First-principles data

Calculations on free carriers (electrons) in BaAgAuSiTe4 (space group C2) with r2SCAN+SOC (remark: The undoped crystal's own electrons and holes change the coefficient by 10 μV/K or more up to 10¹⁸ per cm³ at 300 K, up to 10¹⁹ at 600 K and up to 10²⁰ at 900 K, and the second set's often at heavier doping and lower temperature too. Those values, of which some even have their sign reversed, hang on the gap, and on giving electrons and holes the same relaxation time. r2SCAN usually makes a gap too narrow. HSE06 gives these bands a gap of 0.44 eV) yield a (S²σ/τ)_max at T = 600 K subject to abs(S) ≥ 100 μV/K of 10 ×10¹⁰ W/(m K² s) and a (S²σ/τ)_max at T = 900 K subject to abs(S) ≥ 100 μV/K of 16 ×10¹⁰ W/(m K² s).